ThRu2P2 (Pnma, #62) by r²SCAN => energy given off on taking up O2 9.58 eV per molecule, mass that the first step takes up as O2 2.5 %